With transition-state theory on optB88-vdW//r2SCAN+rVV10 (no better than guessing on published processes), we obtain for the initial uptake of bis(acetylacetonato)dicarbonylruthenium with no inhibitor on amorphous MoO3 with 4.1 OH per nm² (a model of molybdenum's native oxide) versus amorphous SiO2 with 4.1 OH per nm² (precursor at 10 Pa) (remark: r2SCAN+rVV10 missed its lab check on sticking probabilities; first steps on ideal surfaces, not a film's selectivity; one patch of a glass that a learned potential made; the slab has a lower form; this approach missed its lab check on selectivity; uptake on SiO2 is rough; uptake on oxidised Mo is rough) an orders of magnitude in uptake-rate ratio, oxidized Mo over SiO$_{2}$, at 250 °C of 6.7 and an orders of magnitude in uptake-rate ratio, oxidized Mo over SiO$_{2}$, at 350 °C of 4.8.